Task: estimate the r²SCAN result for Al2Fe4Pd (R-3m, #166) (external pressure of 2 GPa).
Answer: density of states within about 0.2 eV of the Fermi level 0.510 states/eV per atom, spin polarisation near the Fermi level -28.20 % and largest spin moment on one atom 2.532 μB

Q: What does AM05+SOC give for MnNi6Zn (P4/mmm, #123)?
A: The density of states within about 0.2 eV of the Fermi level is 1.125 states/eV per atom, the largest spin moment on one atom is 2.932 μB and the largest orbital moment on one atom, in size is 0.023 μB.

Q: What does r²SCAN give for CuPd (R-3m, #166) (external pressure of 6 GPa)?
A: The density of states within about 0.2 eV of the Fermi level is 0.430 states/eV per atom and the mean Fermi velocity is 6.770 10⁵ m/s.

Task: estimate the GGA-PBEsol result for B3N5Sb2 (I-4m2, #119) (lattice parameters set to Al2B3N5 values).
Answer: density of states within about 0.2 eV of the Fermi level 0.113 states/eV per atom